Calculated properties

Calculations on Y₂Cu₃Zn₄ (space group Fmmm, #69) with r2SCAN (remark: elastically unstable) yield a density of 7.02 g/cm³.